First-principles data

Compound & Case & Method & Result \\
\hline
the second transition state in the aqueous cleavage of the Hf-O bond of HfF3-OSi(OH)3 (a cluster model of a silicate of Hf) by F⁻ & 3 further explicit waters, etchant at 1 mol/L, a path on which the metal first binds the new group; at this point: 2 H transfers & ωB97M-V/SMD//B3LYP-D4 & Wiberg index of the scissile Hf–O bond to the leaving group 0.42; IAO charge on the central Hf atom 1.85 e; IAO-derived partial atomic charge on the O being displaced -0.95 e \\
transition state in the aqueous cleavage of the Hf-O bond of Hf(OH)3-OZr(OH)3 (a cluster model of doped or mixed HfO2) by OH⁻ & 3 further explicit waters, etchant at 1 mol/L, hydrolysis; at this point: Hf-O breaks & ωB97M-V/SMD//B3LYP-D4 & Wiberg index of the scissile Hf–O bond to the leaving group 0.06; IAO charge on the central Hf atom 1.74 e; IAO-derived partial atomic charge on the O being displaced -0.88 e \\
the second transition state in the aqueous cleavage of the Hf-O bond of Hf(OH)3-OHf(OH)3 (a cluster model of HfO2) by F⁻ & 1 further explicit water, etchant at 1 mol/L, a path on which the metal first binds the new group; at this point: H transfer & ωB97M-V/SMD//B3LYP-D4 & Wiberg index of the scissile Hf–O bond to the leaving group 0.67; IAO charge on the central Hf atom 1.80 e; IAO-derived partial atomic charge on the O being displaced -0.88 e \\
the fourth transition state in the aqueous cleavage of the Hf-O bond of Hf(OH)3-OHf(OH)3 (a cluster model of HfO2) by H2PO4⁻ & 3 further explicit waters, etchant at 1 mol/L, a path on which the metal first binds the new group; at this point: Hf-O breaks & ωB97M-V/SMD//B3LYP-D4 & Wiberg index of the scissile Hf–O bond to the leaving group 0.05; IAO charge on the central Hf atom 1.78 e; IAO-derived partial atomic charge on the O being displaced -0.85 e \\
Hf(OH)$_3$-OHf(OH)$_3$ cluster model of HfO$_2$ at the first transition state of hafnium–oxygen bond scission by HF$_2$⁻ in water & 3 further explicit waters, etchant at 1 mol/L, a path on which the metal first binds the new group; at this point: Hf-F forms & ωB97M-V/SMD//B3LYP-D4 & Wiberg index of the scissile Hf–O bond to the leaving group 0.93; IAO charge on the central Hf atom 1.83 e; IAO-derived partial atomic charge on the O being displaced -0.85 e; Wiberg bond index of the forming Hf–F bond 0.07 \\
Hf(OH)$_3$-OZr(OH)$_3$ in water & bond at the dash intact, prior to any attack & ωB97M-V/SMD//B3LYP-D4 & Wiberg index of the scissile Hf–O bond to the leaving group 0.92; IAO charge on the central Hf atom 1.86 e; IAO-derived partial atomic charge on the O being displaced -0.85 e; E(HOMO) -10.867 eV; orbital energy of the possibly diffuse LUMO 0.490 eV \\
the third transition state in the aqueous cleavage of the Hf-O bond of Hf(OH)3-OZr(OH)3 (a cluster model of doped or mixed HfO2) by HF with H3O⁺ & 3 further explicit waters, etchant at 1 mol/L, its parts already together, a path on which the metal first binds the new group; at this point: Hf-O breaks & ωB97M-V/SMD//B3LYP-D4 & Wiberg index of the scissile Hf–O bond to the leaving group 0.05; IAO charge on the central Hf atom 1.86 e; IAO-derived partial atomic charge on the O being displaced -0.81 e \\
transition state of the first step in aqueous-phase Hf-O cleavage of the HfO$_2$ model compound Hf(OH)$_3$-OHf(OH)$_3$ by F⁻ & 1 further explicit water, etchant at 1 mol/L, a path on which the metal first binds the new group; at this point: Hf-F forms & ωB97M-V/SMD//B3LYP-D4 & Wiberg index of the scissile Hf–O bond to the leaving group 0.93; IAO charge on the central Hf atom 1.82 e; IAO-derived partial atomic charge on the O being displaced -0.87 e; Wiberg bond index of the forming Hf–F bond 0.06 \\
first intermediate in the aqueous cleavage of the Hf-O bond of Hf(OH)3-OAl(OH)2(H2O) (a cluster model of doped or mixed HfO2) by H3PO4 & 3 further explicit waters, etchant at 1 mol/L, a path on which the metal first binds the new group; at this point: with the bond whole and a new group other than water on the metal & ωB97M-V/SMD//B3LYP-D4 & Wiberg index of the scissile Hf–O bond to the leaving group 0.48; IAO charge on the central Hf atom 1.79 e; IAO-derived partial atomic charge on the O being displaced -0.84 e \\
first intermediate in the aqueous cleavage of the Hf-O bond of Hf(OH)3-OTi(OH)3 (a cluster model of doped or mixed HfO2) by H2O2 (keeping its O-O bond) & 3 further explicit waters, etchant at 1 mol/L, a path on which the metal first binds the new group; at this point: with the bond whole and a new group other than water on the metal & ωB97M-V/SMD//B3LYP-D4 & Wiberg index of the scissile Hf–O bond to the leaving group 0.58; IAO charge on the central Hf atom 1.68 e; IAO-derived partial atomic charge on the O being displaced -0.77 e \\
first transition state in the aqueous cleavage of the Hf-O bond of Hf(OH)3-OAl(OH)2(H2O) (a cluster model of doped or mixed HfO2) by HF with H3O⁺ & 3 further explicit waters, etchant at 1 mol/L, its parts already together, a path on which the metal first binds the new group; at this point: Hf-F forms & ωB97M-V/SMD//B3LYP-D4 & Wiberg index of the scissile Hf–O bond to the leaving group 0.55; IAO charge on the central Hf atom 1.85 e; IAO-derived partial atomic charge on the O being displaced -0.81 e; Wiberg bond index of the forming Hf–F bond 0.09 \\
the first transition state in the aqueous cleavage of the Hf-O bond of Hf(OH)3-OHf(OH)3 (a cluster model of HfO2) by HBr & 3 further explicit waters, etchant at 1 mol/L, its parts already together, a path on which the metal first binds the new group; at this point: Hf-Br forms & ωB97M-V/SMD//B3LYP-D4 & Wiberg index of the scissile Hf–O bond to the leaving group 0.54; IAO charge on the central Hf atom 1.77 e; IAO-derived partial atomic charge on the O being displaced -0.81 e; Wiberg bond index of the forming Hf–Br bond 0.11 \\
second transition state in the aqueous cleavage of the Hf-O bond of Hf(OH)3-OSi(OH)3 (a cluster model of a silicate of Hf) by HF & 3 further explicit waters, etchant at 1 mol/L, a path on which the metal first binds the new group; at this point: 2 H transfers & ωB97M-V/SMD//B3LYP-D4 & Wiberg index of the scissile Hf–O bond to the leaving group 0.44; IAO charge on the central Hf atom 1.78 e; IAO-derived partial atomic charge on the O being displaced -0.95 e \\
first intermediate in the aqueous cleavage of the Hf-O bond of Hf(OH)3-OY(OH)2(H2O) (a cluster model of doped or mixed HfO2) by HF with H3O⁺ & 3 further explicit waters, etchant at 1 mol/L, its parts already together, a path on which the metal first binds the new group; at this point: with the bond whole and a new group other than water on the metal & ωB97M-V/SMD//B3LYP-D4 & Wiberg index of the scissile Hf–O bond to the leaving group 0.49; IAO charge on the central Hf atom 1.74 e; IAO-derived partial atomic charge on the O being displaced -0.81 e; Hf-F Wiberg bond order (new bond) 0.62 \\
intermediate in the aqueous cleavage of the Hf-O bond of Hf(OH)3-OAl(OH)2(H2O) (a cluster model of doped or mixed HfO2) by F⁻ & 3 further explicit waters, etchant at 1 mol/L, a path on which the metal first binds the new group; at this point: with the bond whole and a new group other than water on the metal & ωB97M-V/SMD//B3LYP-D4 & Wiberg index of the scissile Hf–O bond to the leaving group 0.38; IAO charge on the central Hf atom 1.75 e; IAO-derived partial atomic charge on the O being displaced -0.87 e; Hf-F Wiberg bond order (new bond) 0.61 \\
fifth transition state in the aqueous cleavage of the Hf-O bond of Hf(OH)3-OZr(OH)3 (a cluster model of doped or mixed HfO2) by H2O2 (keeping its O-O bond) & 3 further explicit waters, etchant at 1 mol/L, a path on which the metal first binds the new group; at this point: Hf-O breaks & ωB97M-V/SMD//B3LYP-D4 & Wiberg index of the scissile Hf–O bond to the leaving group 0.09; IAO charge on the central Hf atom 1.73 e; IAO-derived partial atomic charge on the O being displaced -0.71 e \\
transition state in the aqueous cleavage of the Hf-O bond of Hf(OH)3-OY(OH)2(H2O) (a cluster model of doped or mixed HfO2) by water & 3 further explicit waters, in pure water, hydrolysis; at this point: Hf-O breaks & ωB97M-V/SMD//B3LYP-D4 & Wiberg index of the scissile Hf–O bond to the leaving group 0.06; IAO charge on the central Hf atom 1.76 e; IAO-derived partial atomic charge on the O being displaced -0.87 e \\
second intermediate in the aqueous cleavage of the Hf-O bond of Hf(OH)3-OHf(OH)3 (a cluster model of HfO2) by NH2OH (by its O) & 3 further explicit waters, etchant at 1 mol/L, a path on which the metal first binds the new group; at this point: with the bond whole and a new group other than water on the metal & ωB97M-V/SMD//B3LYP-D4 & Wiberg index of the scissile Hf–O bond to the leaving group 0.46; IAO charge on the central Hf atom 1.71 e; IAO-derived partial atomic charge on the O being displaced -0.82 e \\
second intermediate in the aqueous cleavage of the Hf-O bond of HfF3-OSi(OH)3 (a cluster model of a silicate of Hf) by HF & 3 further explicit waters, etchant at 1 mol/L, a path on which the metal first binds the new group; at this point: with the bond whole and a new group other than water on the metal & ωB97M-V/SMD//B3LYP-D4 & Wiberg index of the scissile Hf–O bond to the leaving group 0.66; IAO charge on the central Hf atom 1.86 e; IAO-derived partial atomic charge on the O being displaced -0.99 e \\
first intermediate in the cleavage of the Hf–O bond of the HfO$_2$ cluster model Hf(OH)$_3$-OHf(OH)$_3$ by HF$_2$⁻ in water & 3 further explicit waters, etchant at 1 mol/L, a path on which the metal first binds the new group; at this point: with the bond whole and a new group other than water on the metal & ωB97M-V/SMD//B3LYP-D4 & Wiberg index of the scissile Hf–O bond to the leaving group 0.89; IAO charge on the central Hf atom 1.78 e; IAO-derived partial atomic charge on the O being displaced -0.86 e; Hf-F Wiberg bond order (new bond) 0.61 \\
fourth intermediate in the aqueous cleavage of the Hf-O bond of Hf(OH)3-OHf(OH)3 (a cluster model of HfO2) by H2O2 (keeping its O-O bond) & 3 further explicit waters, etchant at 1 mol/L, a path on which the metal first binds the new group; at this point: with the bond whole and a new group other than water on the metal & ωB97M-V/SMD//B3LYP-D4 & Wiberg index of the scissile Hf–O bond to the leaving group 0.20; IAO charge on the central Hf atom 1.69 e; IAO-derived partial atomic charge on the O being displaced -0.68 e \\
the third transition state in the aqueous cleavage of the Hf-O bond of Hf(OH)2F-OHf(OH)3 (a cluster model of HfO2) by H3PO4 & 3 further explicit waters, etchant at 1 mol/L, a path on which the metal first binds the new group; at this point: Hf-O breaks & ωB97M-V/SMD//B3LYP-D4 & Wiberg index of the scissile Hf–O bond to the leaving group 0.07; IAO charge on the central Hf atom 1.83 e; IAO-derived partial atomic charge on the O being displaced -0.70 e \\
third transition state in the aqueous cleavage of the Hf-O bond of HfF3-OSi(OH)3 (a cluster model of a silicate of Hf) by H3PO4 & 3 further explicit waters, etchant at 1 mol/L, a path on which the metal first binds the new group; at this point: H transfer & ωB97M-V/SMD//B3LYP-D4 & Wiberg index of the scissile Hf–O bond to the leaving group 0.39; IAO charge on the central Hf atom 1.88 e; IAO-derived partial atomic charge on the O being displaced -0.92 e \\
first intermediate in the aqueous cleavage of the Hf-O bond of Hf(OH)3-OTi(OH)3 (a cluster model of doped or mixed HfO2) by HF2⁻ & 3 further explicit waters, etchant at 1 mol/L, a path on which the metal first binds the new group; at this point: with the bond whole and a new group other than water on the metal & ωB97M-V/SMD//B3LYP-D4 & Wiberg index of the scissile Hf–O bond to the leaving group 0.58; IAO charge on the central Hf atom 1.73 e; IAO-derived partial atomic charge on the O being displaced -0.78 e; Hf-F Wiberg bond order (new bond) 0.66 \\
second transition state in the aqueous cleavage of the Hf-O bond of Hf(OH)3-OHf(OH)3 (a cluster model of HfO2) by HF2⁻ with NH4⁺ & 3 further explicit waters, etchant at 1 mol/L, its parts already together, a path on which the metal first binds the new group; at this point: Hf-O breaks & ωB97M-V/SMD//B3LYP-D4 & Wiberg index of the scissile Hf–O bond to the leaving group 0.05; IAO charge on the central Hf atom 1.84 e; IAO-derived partial atomic charge on the O being displaced -0.86 e \\
transition state of the first step in aqueous-phase Hf-O cleavage of the HfO$_2$ model compound Hf(OH)$_3$-OHf(OH)$_3$ by Cl⁻ & 3 further explicit waters, etchant at 1 mol/L, a path on which the metal first binds the new group; at this point: Hf-Cl forms & ωB97M-V/SMD//B3LYP-D4 & Wiberg index of the scissile Hf–O bond to the leaving group 0.44; IAO charge on the central Hf atom 1.74 e; IAO-derived partial atomic charge on the O being displaced -0.83 e; Wiberg bond index of the forming Hf–Cl bond 0.16 \\
TS2 for cleavage of the Hf–O bond of the HfO$_2$ model cluster Hf(OH)$_3$-OHf(OH)$_3$ by NH$_3$ in water & 3 further explicit waters, etchant at 1 mol/L, a path on which the metal first binds the new group; at this point: Hf-O breaks & ωB97M-V/SMD//B3LYP-D4 & Wiberg index of the scissile Hf–O bond to the leaving group 0.06; IAO charge on the central Hf atom 1.79 e; IAO-derived partial atomic charge on the O being displaced -0.87 e \\
second transition state in the aqueous cleavage of the Hf-O bond of Hf(OH)3-OSi(OH)3 (a cluster model of a silicate of Hf) by H3PO4 & 3 further explicit waters, etchant at 1 mol/L, a path on which the metal first binds the new group; at this point: H transfer & ωB97M-V/SMD//B3LYP-D4 & Wiberg index of the scissile Hf–O bond to the leaving group 0.40; IAO charge on the central Hf atom 1.74 e; IAO-derived partial atomic charge on the O being displaced -0.93 e \\
third intermediate in the aqueous cleavage of the Hf-O bond of Hf(OH)3-OHf(OH)3 (a cluster model of HfO2) by two HF & 3 further explicit waters, etchant at 1 mol/L, its parts already together, a path on which the metal first binds the new group; at this point: with the bond whole and a new group other than water on the metal & ωB97M-V/SMD//B3LYP-D4 & Wiberg index of the scissile Hf–O bond to the leaving group 0.20; IAO charge on the central Hf atom 1.80 e; IAO-derived partial atomic charge on the O being displaced -0.68 e \\
the first transition state in the aqueous cleavage of the Hf-O bond of Hf(OH)3-OHf(OH)3 (a cluster model of HfO2) by HF2⁻ with NH4⁺ & 3 further explicit waters, etchant at 1 mol/L, its parts already together, a path on which the metal first binds the new group; at this point: Hf-F forms & ωB97M-V/SMD//B3LYP-D4 & Wiberg index of the scissile Hf–O bond to the leaving group 0.54; IAO charge on the central Hf atom 1.78 e; IAO-derived partial atomic charge on the O being displaced -0.81 e; Wiberg bond index of the forming Hf–F bond 0.07 \\
the first transition state in the aqueous cleavage of the Hf-O bond of Hf(OH)3-OHf(OH)3 (a cluster model of HfO2) by two HF & 3 further explicit waters, etchant at 1 mol/L, its parts already together, a path on which the metal first binds the new group; at this point: Hf-F forms and H transfer & ωB97M-V/SMD//B3LYP-D4 & Wiberg index of the scissile Hf–O bond to the leaving group 0.50; IAO charge on the central Hf atom 1.80 e; IAO-derived partial atomic charge on the O being displaced -0.81 e; Wiberg bond index of the forming Hf–F bond 0.05 \\
the first intermediate in the aqueous cleavage of the Hf-O bond of Hf(OH)3-OHf(OH)3 (a cluster model of HfO2) by HO2⁻ (keeping its O-O bond) & 3 further explicit waters, etchant at 1 mol/L, a path on which the metal first binds the new group; at this point: with the bond whole and a new group other than water on the metal & ωB97M-V/SMD//B3LYP-D4 & Wiberg index of the scissile Hf–O bond to the leaving group 0.45; IAO charge on the central Hf atom 1.71 e; IAO-derived partial atomic charge on the O being displaced -0.82 e \\